* amorphous ZrB<sub>2</sub> with one Zr atom replaced by Ir, unweighted average over sites: r2SCAN meta-GGA (remark: not checked against measurements; a learned potential made the glass; some hops don't start from their lowest state; some hops differ from the host atom's; sites were chosen for an easy hop of the host's atom) binding energy to a neighbouring Zr vacancy (positive if they attract) 0.19 eV, activation energy of the vacancy hop relative to Zr's own (barrier difference less binding) -0.15 eV